Simulation summary

compound	system	theory	remark	ΔEf (charge 0) [eV]	ΔEf (charge -1) [eV]	ΔEf (charge -2) [eV]
interstitial O2 in amorphous Ga-Zn-O (Ga:Zn = 1:2)	for EF at the CB minimum and a reservoir of O2 gas, at the edge of a void where it settles at charge 0 as triplet O2, one O having zero metal coordination and its partner attached to Zn at 2.49 Å	DFT-HSE06	a learned potential made the glass; not checked against measurements, and a related check on crystals missed; without dispersion; one site in one model	0.49	-0.22	-0.83